Computed values

BaZnOS in Pca2_1, (100) slab, 12.5 Å thin film
functional: vdW-DF3-opt1
electron affinity: 2.60 eV

ordered Sc0.5Al0.5N in P3m1, (11-20) slab, 8.3 Å thin film
functional: DFT-LDA
electron affinity: 2.46 eV

SnPt2Se6 in P-31m, two-dimensional (2D) nanosheet, 2-layer-thick film
functional: DFT-LDA
electron affinity: 4.67 eV

scheelite HfGeO4, (101) slab, 8.8 Å thin film
functional: r2SCAN+rVV10
electron affinity: 2.48 eV

YTlGeBr6 in P312, (11-20) slab, 7.2 Å thin film
functional: DFT-LDA
electron affinity: 3.66 eV

Y3PSb2 in I4/mmm, (100) slab, 4.2 Å thin film
functional: DFT-LDA
electron affinity: 3.94 eV

Ga2Ge2O7 in C2/m, (010) slab, 8.5 Å thin film
functional: r2SCAN meta-GGA
electron affinity: 4.82 eV

CuIn2Se3Cl in Cm, (010) slab, 6.1 Å thin film
functional: DFT-LDA
electron affinity: 4.63 eV

CdHg2Zn2Se5 in Imm2, (100) slab, 8.3 Å thin film
functional: SG4
electron affinity: 4.34 eV

BaZnO2 in Pna2_1, (010) slab, 11.0 Å thin film
functional: r2SCAN meta-GGA
electron affinity: 1.22 eV

KCaBiI6 in P312, (11-20) slab, 15.8 Å thin film
functional: r2SCAN meta-GGA
electron affinity: 4.08 eV

MgZn5O6 in C2/m, (100) slab, 12.8 Å thin film
functional: EV93
electron affinity: 3.16 eV

La2SeF2Cl2 in R-3m, two-dimensional (2D) nanosheet, 1-layer
functional: rVV10
electron affinity: 4.24 eV

NaTl2AlF6 in Fm-3m, (110) slab, 8.8 Å thin film
functional: DFT-LDA
electron affinity: 3.20 eV

CoSnF6 in R-3, (10-10) slab, 7.6 Å thin film
functional: r2SCAN meta-GGA
electron affinity: 5.92 eV

CdHgSSe in Pmn2_1, (100) slab, 10.6 Å thin film
functional: HISS
electron affinity: 4.35 eV

HfPt3Se8 in C2/m, two-dimensional (2D) nanosheet, 2-layer-thick film
functional: HSE06+D3
electron affinity: 4.64 eV

RbNiBr3 in P6_3/mmc, (10-10) slab, 18.8 Å thin film
functional: r2SCAN meta-GGA
remark: not the ground state
electron affinity: 3.66 eV

Zr2N2O in C2/m, (100) slab, 9.5 Å thin film
functional: r2SCAN+D3(BJ)-ATM
electron affinity: 2.59 eV

alpha-CsReO4 in I4_1/amd, (001) slab, 11.0 Å thin film
functional: DFT (PBEsol)
electron affinity: 3.37 eV

MgZn2S3 in Cmc2_1, (100) slab, 17.4 Å thin film
functional: HISS
electron affinity: 3.09 eV

Ge5S2Se2Te in R3m, (11-20) slab, 7.8 Å thin film
functional: r2SCAN meta-GGA
electron affinity: 3.95 eV

KAgF6 in R-3m, (11-20) slab, 7.7 Å thin film
functional: r2SCAN meta-GGA
electron affinity: 8.24 eV

Ca2CrNbO6 in P2_1/c, (010) slab, 8.2 Å thin film
functional: r2SCAN meta-GGA
remark: not the ground state
electron affinity: 3.58 eV

LiMgCl2Br in P21/m, (001) surface, 9.0 Å film
functional: HISS+SOC
electron affinity: 2.57 eV

LuScO3 in Pnma, (100) slab, 8.4 Å thin film
functional: HSE06 hybrid DFT
electron affinity: 2.30 eV

Ba2Ca2SbBiS in I4mm, (100) slab, 5.2 Å thin film
functional: rev-vdW-DF2
electron affinity: 2.21 eV

GeSiC in I4_1md, (110) slab, 14.2 Å thin film
functional: HSE06 hybrid DFT
electron affinity: 4.85 eV

CsBiSTe in R3m, (11-20) slab, 13.0 Å thin film
functional: DFT-LDA
electron affinity: 2.70 eV

MnPbTeO6 in P312, (11-20) slab, 5.1 Å thin film
functional: HLE16
remark: not the ground state
electron affinity: 7.55 eV

RbUAuSe3 in Cmcm, (110) slab, 4.0 Å thin film
functional: DFT (PBEsol)
electron affinity: 3.46 eV

CuSnSbSe3 in P2_1/m, (010) slab, 4.0 Å thin film
functional: r2SCAN meta-GGA
electron affinity: 4.17 eV